First-principles data

compound  system  theory  remark  threshold defect concentration (lowering the lattice thermal conductivity at 300 K by 10%) [cm⁻³]  threshold defect concentration (lowering the lattice thermal conductivity at 300 K by 50%) [cm⁻³]
3C-SiC  Si-site Ni, charge -1, 3 unpaired electrons, no free-carrier scattering  HSE06 (partly with r²SCAN force constants) + T-matrix and Boltzmann transport  the same calculation in r2SCAN missed its lab check on dopants that give free carriers; the defect's scattering is probably a little low; leaves out scattering by the defect's spin or reorientation; may not be converged in the phonon mesh; from a small supercell, whose images affect the defect strongly  4.3e+18  9.5e+19
diamond (C)  S on a lattice site, neutral  HSE06 (partly with r²SCAN force constants) + T-matrix and Boltzmann transport  the same calculation in r2SCAN missed its lab check; from a small supercell, whose images affect the defect strongly; the force constants are rough  8.7e+17  1.3e+19